Compound	System	Functional	Remark	Energy relative to 0.875 perovskite SrTiO3 + 0.25 rock-salt SrO [meV per formula unit]
perovskite SrTiO$_3$ with 1 substitutional Sr_Ti and 1 V_O in 8 formula units	most stable configuration found, fully relaxed cell	LDA	not checked against measurements	358.5